First-principles data

We ran HSE06 on Al₂Au₂LaZn in P3̄m1 and found that its cell volume per atom is 20.3 Å3/atom. We ran r2SCAN+SOC on Mo₂Ru₄Si₅Ti in I4/mmm and found that its N(E) within ~0.4 eV of E_F is 0.478 states/eV per atom.